[r2SCAN] BeHg2Zn2Se5 (No. 119), -1.2% strain applied along the [100] axis: lowest zone-centre optic mode frequency (negative when imaginary) = 21.23 cm^-1
[LDA] Ta3In (No. 65) (remark: doubtful: it includes the strain energy of another functional's geometry): total energy with respect to the P4/mmm structure = 52.86 meV per atom
[Stillinger-Weber (force field)] Hg7Se3Te4 (No. 160): Hill-averaged shear modulus G_H = 15.82 GPa, VRH-averaged elastic modulus E = 42.57 GPa, elastic stiffness constant C11 = 69.02 GPa, elastic stiffness constant C12 = 35.62 GPa, elastic stiffness constant C13 = 32.92 GPa, elastic stiffness constant C33 = 71.56 GPa
[PET-OMat-S (machine-learned potential)] Mg4Bi (No. 164): bulk modulus = 40 GPa
[r2SCAN] In3PSb2 (P3m1): ρ_calc = 5.362 g/cm³, avg. NN distance r_NN = 2.696 Å, length of lattice vector a = 4.484 Å, lattice parameter c = 11.01 Å, mean bond length between the In site and its 4 nearest neighbours = 2.751 Å
[mBEEF] Ba3CaTe4 (Cmmm): ΔH_f = -1.98 eV atom⁻¹
[r2SCAN+D3(BJ)] NbVO5 (P21/m) (remark: doubtful): effective mass of electrons = 1.21 m₀
[HSE12s] Nb4RuAlC2 (P-6m2): DOS within ~0.2 eV of E_F = 0.378 states/eV per atom